Crystal	System	Method	Remark	Result
a shorted capacitor of wurtzite Al0.86Sc0.14N (0001) between N-ended VN(111) electrodes	8 cation planes thick, ordered alloy with zigzag chains of the rarer cation, rock-salt VN strained to fit the film, abrupt single-domain model	LDA on r²SCAN+rVV10 geometries	the same calculation in r2SCAN+rVV10 missed its lab check; an electrode reconstructed; includes any change in the interface's bonding	n-type SBH difference between polarization states (away from minus toward the electrode) -0.14 eV
a shorted capacitor of wurtzite Al0.67Sc0.33N (0001) between Ti-ended TiN(111) electrodes	8 cation planes thick, ordered alloy with zigzag chains of the rarer cation, rock-salt TiN strained to fit the film, single domain, with 1/3 O added for each outermost cation at its top interface, at the top electrode	spin-polarized r²SCAN+rVV10 on geometries relaxed without spin	the same calculation in r2SCAN+rVV10 missed its lab check; the electrode is strained by up to 5.6%; an interface reacted; sensitive to spin; carriers spilled into the film in r2SCAN+rVV10, so barriers and fields reflect a pinned band edge, not the interface; includes any change in the interface's bonding	n-type SBH difference between polarization states (away from minus toward the electrode) -1.69 eV
zero-bias MIM junction of FE Hf0.5Zr0.5O2(111) (Pca2_1) with Ru(0001) on both sides	6 cation planes thick, ordered alloy, hcp Ru strained to fit the film, abrupt single-domain model, polarization counted from cubic fluorite, with Ge in place of all the outermost cations at its top interface, at the top electrode	LDA on r²SCAN+rVV10 geometries	the same calculation in r2SCAN+rVV10 missed its lab check; includes any change in the interface's bonding	n-type SBH difference between polarization states (away from minus toward the electrode) 0.14 eV
RhAl/HfO2/RhAl capacitor (polar Pca2_1 (001) film, (110) electrodes, short-circuited)	monodomain ferroelectric 8 cation layers thick, CsCl-phase RhAl strained to be commensurate with it, sharp interfaces, zero of polarization at cubic fluorite	PBEsol on r²SCAN+rVV10 geometries	the same calculation in r2SCAN+rVV10 missed its lab check; includes any change in the interface's bonding	n-type SBH difference between polarization states (away from minus toward the electrode) -0.61 eV
shorted Hf0.5Zr0.5O2-based FeCAP (Pca21 phase, (111) orientation) with Pt(111) electrodes	6 cation planes thick, ordered alloy, fcc Pt strained to fit the film, abrupt single-domain model, polarization counted from cubic fluorite, with 1/2 O added for each outermost cation at its top interface, at the top electrode	LDA on r²SCAN+rVV10 geometries	the same calculation in r2SCAN+rVV10 missed its lab check; an electrode reconstructed; includes any change in the interface's bonding	n-type SBH difference between polarization states (away from minus toward the electrode) -0.36 eV
wurtzite Al0.67Sc0.33N(0001) sandwiched between short-circuited Co(0001) electrodes	film thickness 8 cation layers, ordered zigzag chains of the minor cation, hcp Co constrained to the film's in-plane lattice, abrupt junctions, one domain	LDA on r²SCAN+rVV10 geometries	the same calculation in r2SCAN+rVV10 missed its lab check; an electrode reconstructed; includes any change in the interface's bonding	n-type SBH difference between polarization states (away from minus toward the electrode) -0.05 eV
a shorted capacitor of polar (Pca21) Hf0.5Zr0.5O2 (001) between Si-ended CoSi2(001) electrodes	8 cation planes thick, ordered alloy, fluorite-type CoSi2 strained to fit the film, abrupt single-domain model, polarization counted from cubic fluorite, with 1/2 O removed and 1/2 N added for each outermost cation at its top interface, at the bottom electrode	TASK on r²SCAN+rVV10 geometries	the same calculation in r2SCAN+rVV10 missed its lab check; the electrode is strained by up to 5.1%; includes any change in the interface's bonding	n-type SBH difference between polarization states (away from minus toward the electrode) 0.04 eV
shorted capacitor of wurtzite Al0.67Sc0.33N (0001) on Pt(111) and under Ti(0001)	8 cation planes thick, ordered alloy with zigzag chains of the rarer cation, fcc Pt and hcp Ti strained to fit the film, single domain, at the bottom electrode	spin-polarized r²SCAN+rVV10 on geometries relaxed without spin	the same calculation in r2SCAN+rVV10 missed its lab check; an electrode reconstructed; an interface reacted; includes any change in the interface's bonding	n-type SBH difference between polarization states (away from minus toward the electrode) -0.77 eV
MFM capacitor at V = 0 (film: Pca21 HfO2 (001), both electrodes: HfN (111) with N termination)	t_FE = 8 cation layers, B1-HfN strained to the FE lattice, abrupt monodomain model, P vs. cubic fluorite	PBEsol with a finer k-mesh on r²SCAN+rVV10 geometries	the same calculation in r2SCAN+rVV10 missed its lab check; the electrode is strained by up to 5.8%; an electrode reconstructed; includes any change in the interface's bonding	n-type SBH difference between polarization states (away from minus toward the electrode) -0.29 eV
a shorted capacitor of polar (Pca21) Hf0.5Zr0.5O2 (001) between Ta-ended TaN(111) electrodes	8 cation planes thick, ordered alloy, rock-salt TaN strained to fit the film, abrupt single-domain model, polarization counted from cubic fluorite, with 1/2 O added for each outermost cation at its top interface, at the bottom electrode	r²SCAN+rVV10	this method missed its lab check; an electrode reconstructed; includes any change in the interface's bonding	n-type SBH difference between polarization states (away from minus toward the electrode) -0.78 eV; λ_eff of the electrode/film interface -0.056 Å
wurtzite Al0.67Sc0.33N(0001) thin-film capacitor with its top and bottom Mo(110) electrodes shorted together	8 cation planes thick, ordered alloy with zigzag chains of the rarer cation, bcc Mo strained to fit the film, single domain, with Y in place of all the outermost cations at its top interface, at the top electrode	PBEsol on r²SCAN+rVV10 geometries	the same calculation in r2SCAN+rVV10 missed its lab check; an interface reacted; carriers spilled into the film in r2SCAN+rVV10, so barriers and fields reflect a pinned band edge, not the interface; includes any change in the interface's bonding	n-type SBH difference between polarization states (away from minus toward the electrode) -1.85 eV
shorted HfO2-based FeCAP (Pca21 phase, (111) orientation) with Pd(111) electrodes	sharp-interface monodomain model, 6 cation planes, fcc Pd strained to the film's in-plane cell, cubic fluorite reference for P	PBEsol on r²SCAN+rVV10 geometries	the same calculation in r2SCAN+rVV10 missed its lab check; includes any change in the interface's bonding	n-type SBH difference between polarization states (away from minus toward the electrode) 0.16 eV